With r2SCAN, we obtain for CuIn$_3$Sb$_2$Te$_2$ (P$\bar{4}$m2) a calculated density of 5.74 g/cm^3, an E$_{compound}$ − E$_{competing}$ phases of 11 meV per atom and a cohesive energy per atom of 2.88 eV/atom.
With r2SCAN, we obtain for YAu2Zn3 (P6/mmm) a calculated density of 10.51 g/cm^3, an E$_{compound}$ − E$_{competing}$ phases of -22 meV per atom, a cohesive energy per atom of 3.10 eV/atom and a total DOS at the Fermi energy of 0.41 per eV per atom.